Calculated properties

Within r2SCAN+U, AuCo3O6 (P63/mmc) is found to have a volumetric mass density of 6.82 g/cm³, an energy relative to the most stable decomposition products of 251 meV atom⁻¹ and a N(EF) of 0.14 per eV per atom.
Within DFT (r2SCAN), Pb2Mg3Na2 (Ibam) is found to have an E_f of -0.23 eV atom⁻¹.
Within DFT (r2SCAN), InBa2F7 (Pna21) is found to have a calculated direct band gap of 6.01 eV.
AuCAs (P63mc) was studied in r2SCAN+rVV10, where its volumetric mass density equals 10.56 g/cm³, its energy relative to the most stable decomposition products equals 473 meV atom⁻¹ and its cohesive energy equals 4.40 eV atom⁻¹.
Pd3B2 (Pmn21) was studied in DFT (r2SCAN), where its net spin moment equals 0.00 μB per atom.
Sn5ZnSr (C2/m) was studied in DFT (r2SCAN), where its E_f equals -0.22 eV atom⁻¹.
Within r2SCAN+D4, RhTaGe (Pnma) is found to have an elastic shear modulus of 104 GPa and an E-modulus of 273 GPa.
Ru2CaSe5 (Pca21) was studied in DFT (r2SCAN), where its average volume per atom equals 20.2 Å^3/atom.
Within DFT (r2SCAN), GaFe2Nd6(110) (Immm) is found to have a surface energy of 0.87 J/m2.
Within DFT (r2SCAN), FeMn2S3 (I-4m2) is found to have a volumetric mass density of 3.54 g/cm³, an energy relative to the most stable decomposition products of 23 meV atom⁻¹ and a cohesive energy of 4.24 eV atom⁻¹.
CaSiO2 (P-1) was studied in DFT (r2SCAN), where its calculated band gap equals 1.24 eV.
Fe6YCa2P6 (I4/mmm) was studied in DFT (r2SCAN), where its largest local moment equals 1.29 μB, its magnetization equals 0.00 T, its absolute spin polarisation at the Fermi level equals 0.00 % and its energy of the lowest non-ferromagnetic order relative to the ferromagnetic state equals -15.4 meV per magnetic atom.